DFT results

With ωB97M-V/SMD//B3LYP-D4, we obtain for the splitting of the germanium–hydrogen bond of Ge(SiH3)2F–H (a cluster mimicking SiGe) by solvent water (3 additional explicit water molecules, pure water, associative mechanism) (remark: this method missed its lab check; the change with temperature is unreliable; ωB97M-V's barriers for Ge and SiGe are far above those from measured etch rates) an effective activation Gibbs energy at 80 °C (maximum rise above the lowest preceding minimum, reactants included) of 144.6 kJ/mol, a lg(k/s⁻¹) per bond from Eyring theory in pure H2O at 80 °C of -8.5, an effective activation Gibbs energy at 160 °C (maximum rise above the lowest preceding minimum, reactants included) of 158.0 kJ/mol and a lg(k/s⁻¹) per bond from Eyring theory in pure H2O at 160 °C of -6.1.